Computed values

crystal & symmetry & case & theory & net spin moment [μ_B/atom] \\
\hline
CrPdAs (001) surface & Pnma & 7.5 Å thick film & DFT-r2SCAN & 1.11 \\
Co$_2$PtNi$_4$ & Imm2 & - & r2SCAN-L & 0.92 \\